Computed values

- TiVO4 (P21/m), (010)-oriented surface, 7.3 Å slab: HSE CBM depth below vacuum 4.22 eV